formula  space group  case  theory  result  lab value
monoclinic ordered ZnS$_{0.25}$Se$_{0.75}$  No. 8  -  DFT-HSE06  onset of strong absorption (10 per μm) 3.908 eV; reflectance at 589 nm 19.90 %; refractive index at 589 nm 2.611; extinction coefficient at 589 nm 0.000; refractive index at 193 nm 3.548; extinction coefficient at 193 nm 1.465  -
C15 Laves phase BaPt$_2$  -  -  DFT-r2SCAN  lattice constant a 7.989 Å  a = 7.904 Å (MgCu2 type)
trigonal Nb$_2$MoSe$_2$Te$_4$  No. 156  $\mathrm{Sb_{Te}}$ center (site 3 of 4), 1/16 substitution  r2SCAN+rVV10  substitution energy 1.0 eV  -
tetragonal BaMn$_2$PAs (100) surface  No. 107  7.6 Å thick film  DFT-HSE06  density of states within about 0.2 eV of the Fermi level 0.340 states/eV per atom; spin polarisation near the Fermi level 24.63 %; largest spin moment on one atom 3.681 μB  -